First-principles data

[r²SCAN] a-InGaZnO (In:Ga:Zn = 4:2:3), In atom (bonded to 6 O; 3.51 Å from the defect) at an O vacancy holding one H (charge +1; as H on metal; the missing O was bonded to 1 In, 1 Ga and 2 Zn; nearest metals Zn at 1.8 Å, Zn at 2.1 Å, In at 2.5 Å, Ga at 2.9 Å and Zn at 3.4 Å) (remark: such values missed their lab check, which had only other elements; a learned potential made the glass): nuclear quadrupole interaction constant C_Q(¹¹⁵In) = 170 MHz, quadrupolar asymmetry = 0.56